At the PET-MAD-S 1.6 (machine-learned potential) level, an indium atom occupying a cadmium lattice site (In_{Cd}) (next to 1 S and 3 Te) in CdZn3S3Te [P3m1, No. 156] (1 out of 6) shows a substitution energy E_sub of 0.51 eV.
According to r2SCAN meta-GGA, an iron atom occupying a mercury lattice site (Fe_{Hg}) in wurtzite-stannite Cu2HgSiS4 (1 out of 4) has a substitution energy E_sub of -0.53 eV.
According to MACE-MPA-0 (machine-learned potential), a niobium atom occupying a zirconium lattice site (Nb_{Zr}) (site 3 of 3) in HfZr3C2N2 [Pmm2, No. 25] (1 out of 12) has a substitution energy E_sub of 0.86 eV.
According to r²SCAN+rVV10+SOC, Pb substituting for Bi in Ti4MoBi [C2/m] (1 in 6) (remark: doubtful: it includes the strain energy of another functional's geometry) has a substitution energy E_sub of 0.00 eV.
According to HSE06 hybrid DFT, V substituting for La in hexagonal La2O3 [P-3m1] (1 in 18) has a substitution energy E_sub of 2.73 eV.
According to MACE-MPA-0 (machine-learned potential), a nitrogen atom occupying a carbon lattice site (N_{C}) (next to 3 Si and 1 Ti) in NbTi2SiC4 [P3m1, No. 156] (1 out of 16) has a substitution energy E_sub of -2.00 eV.
At the HSE06 hybrid DFT level, an arsenic atom occupying a germanium lattice site (As_{Ge}) in ZrNiGe [P4/nmm, No. 129] (1 out of 8) shows a substitution energy E_sub of -0.82 eV.
At the DFT (PBEsol) level, Ta substituting for Nb (next to 13 Nb and 1 Pd) in Nb2Pd [P4/nmm] (1 in 16) shows a substitution energy E_sub of -0.01 eV.
According to r²SCAN+D3(BJ)-ATM, a tellurium atom occupying an arsenic lattice site (Te_{As}) in In3AlAs4 [I-42m, No. 121] (1 out of 16) has a substitution energy E_sub of 0.92 eV.
According to PET-MAD-S 1.6 (machine-learned potential), a substitutional ruthenium dopant (Ru_{Ge}) in hexagonal-diamond Ge [P6_3/mmc, No. 194] (1 out of 48) has a substitution energy E_sub of 1.54 eV.
At the r2SCAN meta-GGA level, a lead atom occupying a thallium lattice site (Pb_{Tl}) in TlBiSSe [R3m, No. 160] (1 out of 7) (remark: doubtful) shows a substitution energy E_sub of 0.63 eV.
According to BEEF-vdW, a lead atom occupying a tellurium lattice site (Pb_{Te}) (site 3 of 3) in monoclinic As2Te3 (1 out of 18) has a substitution energy E_sub of 0.46 eV.
According to MACE-MPA-0 (machine-learned potential), a platinum atom occupying a cadmium lattice site (Pt_{Cd}) in stannite Cu2CdGeTe4 (1 out of 4) has a substitution energy E_sub of 0.81 eV.
At the r²SCAN+D3(BJ)-ATM level, a bismuth atom occupying an antimony lattice site (Bi_{Sb}) in Al5AsSb4 [I-4, No. 82] (1 out of 16) shows a substitution energy E_sub of 0.58 eV.
At the HSE06 hybrid DFT level, a zirconium atom occupying an yttrium lattice site (Zr_{Y}) in tetragonal YSi2 (1 out of 10) shows a substitution energy E_sub of 0.88 eV.
According to WC, a bromine atom occupying a selenium lattice site (Br_{Se}) (site 3 of 3) in Sb2Se3 [P2_1/m, No. 11] (1 out of 24) (remark: doubtful: it includes the strain energy of another functional's geometry) has a substitution energy E_sub of 0.15 eV.
At the r2SCAN meta-GGA level, W substituting for Mo in HfZr2MoC4 [R3m] (1 in 4) (remark: doubtful: the cells may differ in a second way, such as a distortion that only some of them made, so their differences needn't come from the stated change) shows a substitution energy E_sub of -0.11 eV.
According to PET-OMat-S (machine-learned potential), a palladium atom occupying a gold lattice site (Pd_{Au}) (next to 11 Au and 1 Ti) in TiAu8 [I4/mmm, No. 139] (1 out of 24) has a substitution energy E_sub of -0.43 eV.
At the DFT (PBEsol) level, Al substituting for Ga (next to 2 As and 2 Bi) in Ga4As3Bi [C2] (1 in 24) shows a substitution energy E_sub of -0.04 eV.
At the SevenNet-0 (machine-learned potential) level, an aluminum atom occupying a germanium lattice site (Al_{Ge}) (next to 5 Ge, 2 Mo and 3 Ti) in TiMo2Ge6 [C222, No. 21] (1 out of 24) shows a substitution energy E_sub of -0.52 eV.
According to MACE-MPA-0 (machine-learned potential), a phosphorus atom occupying an arsenic lattice site (P_{As}) (site 4 of 7) in Ga4Al3As7 [Imm2, No. 44] (1 out of 14) has a substitution energy E_sub of -0.15 eV.
According to r2SCAN meta-GGA, an arsenic atom occupying a phosphorus lattice site (As_{P}) in BaSiP2O8 [C2/m, No. 12] (1 out of 8) (remark: doubtful: the cell isn't fully relaxed) has a substitution energy E_sub of 4.24 eV.
According to r²SCAN+SOC, Pt substituting for Sn in Cu2ZnSnS4 [I-42m] (1 in 4) (remark: doubtful: it includes the strain energy of another functional's geometry) has a substitution energy E_sub of 1.74 eV.
At the MACE-MPA-0 (machine-learned potential) level, a barium atom occupying a rubidium lattice site (Ba_{Rb}) in Rb2NaMgF6 [I4/mmm, No. 139] (1 out of 6) shows a substitution energy E_sub of -6.68 eV.